According to r2SCAN, V₃GaC₂ in P6₃/mmc has a shear modulus of 152 GPa and a Young's modulus of 369 GPa.
At the r2SCAN level, Cu3VTeS3 in R3m shows a shear modulus of 27 GPa and a Young's modulus of 68 GPa.
According to r2SCAN, Heusler LiPd2Ge in Fm-3m has a shear modulus of 34 GPa and a Young's modulus of 93 GPa.
According to r2SCAN, SrAl₂Ge₂ in P3̄m1 has a shear modulus of 44 GPa and a Young's modulus of 107 GPa.
According to r2SCAN+rVV10, SrGa₂Te₄ in Cccm has a shear modulus of 18 GPa and a Young's modulus of 44 GPa.
According to r2SCAN, HgPb26 in Fm-3m has a shear modulus of 10 GPa and a Young's modulus of 29 GPa.
According to r2SCAN, LiCrTiO4 in P4322 has a shear modulus of 75 GPa and a Young's modulus of 192 GPa.
According to r2SCAN, Y₆Bi₁₇IrO₃₆ in P1 has a shear modulus of 26 GPa and a Young's modulus of 66 GPa.
According to r2SCAN+rVV10, La₁₂Sn₅Se₂₈ in P1 has a shear modulus of 22 GPa and a Young's modulus of 59 GPa.
At the r2SCAN+rVV10 level, Sc₂MgO in R3̄m shows a shear modulus of 43 GPa and a Young's modulus of 109 GPa.
At the r2SCAN level, sodium metazirconate (Na₂ZrO₃) in C2/m shows a shear modulus of 59 GPa and a Young's modulus of 146 GPa.
At the r2SCAN+rVV10 level, Ca₂CuGa in P2₁/m shows a shear modulus of 17 GPa and a Young's modulus of 46 GPa.
According to r2SCAN, Ta₃Os₂ in Cmm2 has a shear modulus of 126 GPa and a Young's modulus of 330 GPa.
According to r2SCAN, Pd₄Se in P4̄2₁c has a shear modulus of 39 GPa and a Young's modulus of 108 GPa.
At the r2SCAN+rVV10 level, rhombohedral barium titanium oxide shows a shear modulus of 56 GPa and a Young's modulus of 146 GPa. When BaTiO3 (P4mm) is measured, the shear modulus is 38 GPa (ceramic, 298 K, about 99% dense, ultrasonic) and the Young's modulus is 110 GPa.
According to r2SCAN, Si₂BAs in I4̄2d has a shear modulus of 96 GPa and a Young's modulus of 224 GPa.
At the r2SCAN level, Cu₄Sn in I4/m shows a shear modulus of 38 GPa and a Young's modulus of 103 GPa.
According to r2SCAN+U+rVV10, 2H-AgCoO2 in P63/mmc has a shear modulus of 59 GPa and a Young's modulus of 160 GPa.
According to r2SCAN+rVV10, SbAsTeSe₂ in R3m has a shear modulus of 23 GPa and a Young's modulus of 58 GPa.
At the LDA level, AlB2-type niobium diboride in P6/mmm shows a shear modulus of 224 GPa and a Young's modulus of 544 GPa. Experiment gives it a Young's modulus of 650 GPa (hexagonal).
At the r2SCAN+U level, Gd₂FeSbO₇ in Imma shows a shear modulus of 98 GPa and a Young's modulus of 250 GPa.
At the r2SCAN level, ZrNi₄P₂ in P4₂/mnm shows a shear modulus of 90 GPa and a Young's modulus of 237 GPa.
At the r2SCAN level, Fe₂Co₃Ge in P3̄m1 shows a shear modulus of 108 GPa and a Young's modulus of 274 GPa.
According to PBEsol, Hf₂AsTe₂ in R3̄m has a shear modulus of 28 GPa and a Young's modulus of 68 GPa.